HfTi2S6 [R-3]; optB88-vdW; formation energy -1.71 eV/atom
orthorhombic NbO4Tl [No. 30]; DD-RSH-CAM; computed band gap 4.10 eV
monoclinic O3Ra2Rb2 [No. 12]; PET-MAD-S 1.6 (machine-learned potential); volume 27.4 Å³/atom
Sc6Pd4AlIn [I4/mmm]; PBEsol; formation energy -0.75 eV/atom
rhombohedral Al2BGaP4 [No. 160], (0001)-plane biaxial strain: +2.4%; r²SCAN; lowest optical phonon at the zone centre (negative if imaginary) 80.97 cm⁻¹
trigonal BrO6PtRb [No. 149]; HSE06; computed band gap 2.90 eV
Mg4STe3 [R3m]; PBEsol; hole mass (harmonic mean over directions) 0.456 m_e
rhombohedral Cl6CsInKY [No. 146]; LDA (remark: doubtful); hole mass (harmonic mean over directions) 1.054 m_e
tetragonal Ag2Ni3Zn [No. 123]; r²SCAN+rVV10; volume 12.8 Å³/atom
cubic Au3Ru [No. 221]; r²SCAN; volume 16.5 Å³/atom
In7P4Sb3 [R3m]; PET-OMAD-S (machine-learned potential); shear modulus (Hill average) 22.91 GPa; Young's modulus (Hill average) 59.99 GPa; elastic constant C11 85.30 GPa; elastic constant C12 35.85 GPa; elastic constant C13 33.44 GPa; elastic constant C33 96.51 GPa
Nb3C2 [R3m]; PBEsol (remark: without LO-TO splitting); highest zone-center phonon 653 cm-1
tetragonal ordered Ag2S0.5Se0.5 [No. 99]; BLYP (remark: doubtful: it relaxed to a cell whose proportions differ from the given one's by over 8%); lowest optical phonon at the zone centre (negative if imaginary) 33.37 cm⁻¹
tetragonal Fe3MoSi2 [No. 123]; PET-OMat-S (machine-learned potential); volume 11.3 Å³/atom
tetragonal CsNaO4Os [No. 82]; HSE06; volume 24.0 Å³/atom
tetragonal AsGaInSb [No. 115]; PBEsol; lowest optical phonon at the zone centre (negative if imaginary) 39.61 cm⁻¹